DFT results

When interstitial Re (Re_i) diffusion in cubic zirconium(III) nitride in Fm-3m is calculated with r2SCAN meta-GGA, the Bader charge on Re at the saddle point is -0.27 e, the m_Re at the TS is 0 Bohr magnetons, the relaxation volume ΔV_rel at the transition state is 27.5 Å3, the minimum Re-N distance at the transition state is 2.04 Å and the minimum Re-Zr distance at the transition state is 2.26 Å.